Computed values

formula	symmetry	case	theory	E_f(V_O) at the surface [eV]
inverse spinel magnesium ferrite	Imma	element: O	DFT-r2SCAN	3.46
Y2NiCrO6	P21/c	element: O	r2SCAN+U	1.71
MgNi2O4	I41/amd	element: O	r2SCAN+U	2.37
CaMnAlO4	Pnma	element: O, face: (1 0 0)	DFT-r2SCAN	3.20
lithium nickel oxide Li2NiO3	C2/m	element: O	r2SCAN+U	0.34
Sr3Ca3CuNi4O15	C2	element: O	DFT-r2SCAN	0.21
PrCrO3 (praseodymium orthochromite)	Pnma	-	r2SCAN+U	5.08
lead vanadium oxide PbVO4	C2/c	element: O	r2SCAN+U	2.20
nickel molybdenum oxide Ni2MoO6	Pbcn	-	r2SCAN+U	-0.24
MnGeO4	Cmmm	element: O, face: (1 0 0)	r2SCAN+U	0.47
MoTeO6	P2/c	-	r2SCAN+U	2.15
GeV2MoO10	P-1	-	r2SCAN+U	1.03
manganese scandium niobium oxide MnSc5Nb6O24	P-1	element: O	DFT-r2SCAN	2.79
V2O5 (divanadium pentoxide)	Pnnm	element: O	r2SCAN+U	1.93
NiFe2Si2O8	P21/c	element: O, u: Fe 3.5	r2SCAN+U with 3.5 eV on Fe	2.65
manganese titanium tin oxide Mn2Ti3SnO12	P-421m	element: O	r2SCAN+U	-0.49
lanthanum cobalt vanadium oxide La2CoVO6	P21/c	element: O	DFT-r2SCAN	3.64
magnesium tungsten oxide Mg4W3O14	C2/c	element: O	r2SCAN+U	1.63
CoSc9Ga2Ta3Nb9O48	P1	element: O	DFT-r2SCAN	3.94
SrNiO3 (strontium nickelate)	Pnma	element: O	DFT-r2SCAN	1.90
sodium copper vanadium oxide Na2CuV2O8	P21	element: O	r2SCAN+U	-0.63
Ni2TiSi2O8	P21	element: O	r2SCAN+U	4.82
vanadium(IV) oxide(M1)	-	element: O	r2SCAN+U	2.87
TiV4O12	P213	element: O	r2SCAN+U	1.95
PoO2 (polonium(IV) oxide)	Pbca	element: O	DFT-r2SCAN	2.86
KBaNiUO6	P4/nmm	element: O	DFT-r2SCAN	2.12
NaV2O4	Pmmn	element: O	r2SCAN+U	4.78
triclinic cupric tungstate	-	element: O	r2SCAN+U	2.78
FeScSi2O7	C2	element: O	r2SCAN+U	4.49